Simulation summary

Q: What does GGA-PBEsol give for a neutral Am vacancy in fluorite americium dioxide (24 atoms per supercell)?
A: The mean radial shift ⟨Δr⟩ of the defect's first neighbours (negative if inward) is 0.257 Å and the largest displacement of a host atom is 0.257 Å.